Simulation summary

cubic BAs (space group F-43m), Cu on B's site, in its lowest form at each charge
functional: HSE06
remark: the spin is unsure; not checked against measurements
relaxation volume (charge 0): 11.5 Å³
slope of the formation energy with tensile biaxial strain in the (001) plane (charge 0, minimum over orientations): -199 meV/%
slope of the formation energy with tensile biaxial strain in the (001) plane (charge 0, maximum over orientations): -139 meV/%
slope of the formation energy with tensile strain under uniaxial stress along [110] (charge 0, minimum over orientations): -147 meV/%
slope of the formation energy with tensile strain under uniaxial stress along [110] (charge 0, maximum over orientations): -49 meV/%

rock-salt TaC (space group Fm-3m), point defect N_{i}, in the lowest-lying minimum on its diffusion path
functional: RPBE
remark: not checked against measurements
relaxation volume: 11.2 Å³

HfZrO4 (space group Pc), Al_{Hf}–W_{Hf} center, atomically ordered alloy, global-minimum geometry for each charge state q
functional: DD-r2SCAN
remark: not checked against measurements
relaxation volume (charge -1, Fermi level at the valence band top): -5.0 Å³
relaxation volume (charge -1, Fermi level at the conduction band bottom): -7.1 Å³

Si2N2O (space group Cmc21), F on O's site next to P on Si's site, in its lowest form at each charge
functional: HSE06
remark: not checked against measurements
relaxation volume (charge 0): 8.1 Å³
slope of the formation energy with tensile biaxial strain in the (001) plane (charge 0): -162 meV/%
slope of the formation energy with tensile strain under uniaxial stress along [100] (charge 0): -42 meV/%

monoclinic ZrO2, Nb_{Zr}–Si_{Zr} center, most stable configuration of each charge state
functional: r²SCAN
remark: not checked against measurements
relaxation volume (charge +1, Fermi level at the valence band top): -5.0 Å³
relaxation volume (charge +1, Fermi level at the conduction band bottom): -4.9 Å³
slope of the formation energy with tensile biaxial strain in the (001) plane (charge +1, Fermi level at the valence band top): 161 meV/%
slope of the formation energy with tensile strain under uniaxial stress along [100] (charge +1, Fermi level at the valence band top): 22 meV/%

MgO (space group Fm-3m), Sc on Mg's site next to Ti on Mg's site, in its lowest form at each charge
functional: r²SCAN
remark: the pair may not be bound; not checked against measurements
relaxation volume (charge +2, Fermi level at the valence band top): 8.2 Å³
relaxation volume (charge +2, Fermi level at the conduction band bottom): 27.8 Å³

wurtzite GaN, Be_{Ga}–Ca_{Ga} center, most stable configuration of each charge state
functional: r²SCAN
remark: the pair may not be bound; not checked against measurements
relaxation volume (charge -2, Fermi level at the valence band top): 4.5 Å³
relaxation volume (charge -2, Fermi level at the conduction band bottom): -6.9 Å³
slope of the formation energy with tensile biaxial strain in the (001) plane (charge -2, Fermi level at the valence band top): -76 meV/%
slope of the formation energy with tensile strain under uniaxial stress along [100] (charge -2, Fermi level at the valence band top, minimum over orientations): -31 meV/%
slope of the formation energy with tensile strain under uniaxial stress along [100] (charge -2, Fermi level at the valence band top, maximum over orientations): -15 meV/%

Au (space group Fm-3m), Ga_{Au}–V_{Au} center, in the lowest-lying minimum on its diffusion path
functional: PBEsol
remark: a rival form or path lies close; this method missed its lab check
relaxation volume: -8.6 Å³

3C-GaP, point defect Rh_{Ga}, most stable configuration of each charge state
functional: HSE06
remark: the spin is unsure; not checked against measurements
relaxation volume (charge -1, Fermi level at the valence band top): -2.4 Å³
relaxation volume (charge -1, Fermi level at the conduction band bottom): 0.8 Å³
slope of the formation energy with tensile biaxial strain in the (001) plane (charge -1, Fermi level at the valence band top): 15 meV/%
slope of the formation energy with tensile strain under uniaxial stress along [110] (charge -1, Fermi level at the valence band top): 7 meV/%

HfSi2 (space group Cmcm), N_{i}–V_{Hf} center
functional: r²SCAN
relaxation volume (216-site supercell): -2.2 Å³
distance from the defect atom to the nearest Si atom: 1.77 Å
distance from the N defect atom to the center of the vacant site: 1.65 Å
Bader charge of the N defect atom: -2.38 e

diamond (C), point defect Pt_{C}, most stable configuration of each charge state
functional: DD-r2SCAN
remark: the spin is unsure
relaxation volume (charge 0): 14.4 Å³
slope of the formation energy with tensile biaxial strain in the (001) plane (charge 0, minimum over orientations): -906 meV/%
slope of the formation energy with tensile biaxial strain in the (001) plane (charge 0, maximum over orientations): -675 meV/%
slope of the formation energy with tensile strain under uniaxial stress along [110] (charge 0, minimum over orientations): -628 meV/%
slope of the formation energy with tensile strain under uniaxial stress along [110] (charge 0, maximum over orientations): -268 meV/%

HfO2 (space group Pca2_1), Ta_{Hf}–Y_{Hf} center, most stable configuration of each charge state
functional: r²SCAN
remark: not checked against measurements
relaxation volume (charge -1, Fermi level at the valence band top): 6.2 Å³
relaxation volume (charge -1, Fermi level at the conduction band bottom): 4.4 Å³